First-principles data

DFT-PBE predicts that a (001) slab of orthorhombic molybdenum digermanide (4.3 Å thick film) has a density of states within about 0.2 eV of the Fermi level of 0.798 states/eV per atom. DFT-PBEsol predicts that Cu2YGe2 [I4/mmm] has a density of states within about 0.2 eV of the Fermi level of 0.226 states/eV per atom. LDA (VWN) predicts that an atomically thin sheet of 1T-platinum diselenide [P-3m1] (3 monolayers) (remark: doubtful) has a density of states within about 0.2 eV of the Fermi level of 0.190 states/eV per atom. DFT-PBE gives a (110) slab of L21 AlMn2V (4.1 Å thick film) (remark: doubtful) a density of states within about 0.2 eV of the Fermi level of 0.845 states/eV per atom, a spin polarisation near the Fermi level of -44.10 % and a largest spin moment on one atom of 2.207 μB. DFT-PBEsol predicts that a (100) surface slab of NbTiO4 (thickness ≈ 10 Å, indexed as {110} in the underlying tetragonal cell, Se substituted for the outermost O) has a density of states within about 0.2 eV of the Fermi level of 0.517 states/eV per atom, a spin polarisation near the Fermi level of 19.22 % and a largest spin moment on one atom of 0.539 μB. DFT-r2SCAN predicts that a (001) slab of Ti2FeS4 [C2/m] (10.0 Å thick film) (remark: doubtful) has a density of states within about 0.2 eV of the Fermi level of 0.447 states/eV per atom. DFT-PBEsol gives a (111) film of Ir (about 11 Å thick) a density of states within about 0.2 eV of the Fermi level of 1.137 states/eV per atom. DFT-r2SCAN predicts that the (110) surface of CoFe [Cmme] (9.1 Å film) has a density of states within about 0.2 eV of the Fermi level of 0.724 states/eV per atom, a spin polarisation near the Fermi level of -68.87 % and a largest spin moment on one atom of 2.982 μB. vdW-DF-C09 predicts that a (001) slab of AuNi [C2/m] (8.6 Å thick film) has a density of states within about 0.2 eV of the Fermi level of 1.313 states/eV per atom, a spin polarisation near the Fermi level of -62.06 % and a largest spin moment on one atom of 0.504 μB. r2SCAN+SOC predicts that the (110) surface of Th [Fm-3m] (7.0 Å film) (remark: doubtful) has a density of states within about 0.2 eV of the Fermi level of 1.503 states/eV per atom. r2SCAN+rVV10 predicts that a (100) slab of TiAl3-type Pd3Ta (7.9 Å thick film) has a density of states within about 0.2 eV of the Fermi level of 0.775 states/eV per atom. PBE+D3(BJ) gives a (110) slab of ZnLi [Pm-3m] (10.7 Å thick film) a density of states within about 0.2 eV of the Fermi level of 0.375 states/eV per atom. DFT (LDA) predicts that the (110) surface of FePtNi2 [Pmmm] (8.4 Å film) has a density of states within about 0.2 eV of the Fermi level of 1.129 states/eV per atom, a spin polarisation near the Fermi level of -59.93 % and a largest spin moment on one atom of 3.014 μB. DFT-PBEsol gives a (100) slab of ordered Hf0.5Zr0.5N [Pmmn] (4.7 Å thick film) a density of states within about 0.2 eV of the Fermi level of 0.614 states/eV per atom. RPBE predicts that hcp platinum has a density of states within about 0.2 eV of the Fermi level of 1.971 states/eV per atom and a mean Fermi velocity of 3.595 10⁵ m/s. DFT-PBE predicts that hcp terbium metal [P6_3/mmc] (remark: doubtful: the cells may be in different spin or electronic states, so their differences needn't come from the stated change) has a density of states within about 0.2 eV of the Fermi level of 3.516 states/eV per atom, a mean Fermi velocity of 1.084 10⁵ m/s, a spin polarisation near the Fermi level of -76.24 % and a largest spin moment on one atom of 6.748 μB. Experiment gives it an ordered moment of 9.5 μB (hcp, for Tb, neutron diffraction). DFT-PBE predicts that a (110) slab of FeAl (iron monoaluminide) [Pm-3m] (6.1 Å thick film) has a density of states within about 0.2 eV of the Fermi level of 1.270 states/eV per atom, a spin polarisation near the Fermi level of -70.36 % and a largest spin moment on one atom of 1.917 μB. DFT (LDA) predicts that a (100) slab of AlPdTiAs [Pmn2_1] (3.6 Å thick film) has a density of states within about 0.2 eV of the Fermi level of 0.785 states/eV per atom. DFT-r2SCAN gives hcp Tc [P63/mmc] a density of states within about 0.2 eV of the Fermi level of 0.922 states/eV per atom and a mean Fermi velocity of 5.372 10⁵ m/s. DFT-PBE predicts that a (001) slab of Sn2Ni3Ag2 [C2/m] (5.0 Å thick film) has a density of states within about 0.2 eV of the Fermi level of 0.872 states/eV per atom. DFT (LDA) predicts that the (110) surface of CoNi [P4/mmm] (6.9 Å film) has a density of states within about 0.2 eV of the Fermi level of 1.453 states/eV per atom, a spin polarisation near the Fermi level of -72.42 % and a largest spin moment on one atom of 1.763 μB. DFT-PBE predicts that a (100) slab of PtHfGe2 [Pmn2_1] (7.6 Å thick film) has a density of states within about 0.2 eV of the Fermi level of 0.556 states/eV per atom. DFT-r2SCAN gives a (0001) surface slab of Ni2Co (~12 Å thick ({111} of the parent cubic lattice), outermost Ni replaced by Pt) a density of states within about 0.2 eV of the Fermi level of 0.977 states/eV per atom, a spin polarisation near the Fermi level of -70.50 % and a largest spin moment on one atom of 1.966 μB. WC predicts that a (010) slab of ordered NbAs0.5P0.5 [Imm2] (6.8 Å thick film) has a density of states within about 0.2 eV of the Fermi level of 0.648 states/eV per atom. DFT-PBEsol gives a (0001) slab of C40 vanadium disilicide (10.6 Å thick film) a density of states within about 0.2 eV of the Fermi level of 0.662 states/eV per atom, a spin polarisation near the Fermi level of -4.62 % and a largest spin moment on one atom of 0.861 μB. DFT-PBE gives a (001) slab of Nb2TaC3 [Immm] (4.8 Å thick film) a density of states within about 0.2 eV of the Fermi level of 0.610 states/eV per atom. DFT (LDA) gives an atomically thin sheet of ScCuAsCl [R3m] (1 monolayer) a density of states within about 0.2 eV of the Fermi level of 0.935 states/eV per atom and a largest spin moment on one atom of 0.000 μB. AM05 gives a (11-20) slab of ordered CdS0.75Te0.25 [R-3m] (5.8 Å thick film) a density of states within about 0.2 eV of the Fermi level of 0.395 states/eV per atom. DFT-PBEsol gives a (010) slab of IrRuGe2 [Pmn2_1] (5.9 Å thick film) a density of states within about 0.2 eV of the Fermi level of 1.214 states/eV per atom. DFT-PBEsol predicts that a (001) slab of In5Ag2 [C2/m] (21.3 Å thick film) has a density of states within about 0.2 eV of the Fermi level of 0.428 states/eV per atom. r2SCAN+D3(BJ)-ATM predicts that corundum vanadium(III) oxide [R-3c] (remark: doubtful) has a density of states within about 0.2 eV of the Fermi level of 0.595 states/eV per atom. DFT (LDA) gives a (11-20) slab of CuAl2 [P-3m1] (4.3 Å thick film) (remark: doubtful) a density of states within about 0.2 eV of the Fermi level of 0.342 states/eV per atom.